CsKBaMnBr6 (space group P3m1, trigonal) by B1WC (remark: doubtful: it includes the strain energy of another functional's geometry) => energy of mixing from Cs2BaMnBr6 and K2BaMnBr6 in the P-3m1 structure 0.697 meV/atom